Calculated properties

compound; symmetry; theory; ΔH_f [eV/atom]
Ni4 Pd1; I4/mmm; r²SCAN; 0.04
Al4 C4 Si1; Pnma; r2SCAN+rVV10; -0.21